amorphous InGaZnO₄ cooled from the melt at 270 K/ps, O atom (bonded to 2 In and 2 Ga; 3.27 Å from the defect) at an O vacancy holding two H (charge 0; as two H on metals; the missing O was bonded to 2 Ga and 1 Zn; nearest metals Zn at 1.8 Å, Ga at 2.0 Å, Ga at 2.2 Å, In at 3.6 Å and Zn at 3.7 Å)
functional: r²SCAN
remark: not checked against measurements; a learned potential made the glass; includes a lasting rearrangement of the glass; with the core hole its sign may differ
ΔE_B(O 1s, initial state) with respect to the pristine-film O average: 0.37 eV
O 1s BE shift (initial state only, same atom, defective minus pristine): -0.32 eV

amorphous In-Ga-Zn oxide (In:Ga:Zn = 1:1:4), O atom (bonded to 1 In and 2 Zn; to 1 In and 3 Zn without the defect; 3.71 Å from the defect) at interstitial H (charge -1; as a hydroxyl; nearest metals Ga at 2.5 Å, In at 2.5 Å, In at 2.6 Å, In at 2.7 Å and Zn at 2.8 Å)
functional: r²SCAN
remark: not checked against measurements; a learned potential made the glass; it may ionize in a larger cell; metals trap two of the electrons, and in HSE06 such forms are almost never as stable as charge +1; includes a lasting rearrangement of the glass; without the cell's charged background, about 0.2 eV higher per unit of positive charge; with the core hole its sign may differ
ΔE_B(O 1s, initial state) with respect to the pristine-film O average: -0.04 eV
O 1s BE shift (initial state only, same atom, defective minus pristine): 0.45 eV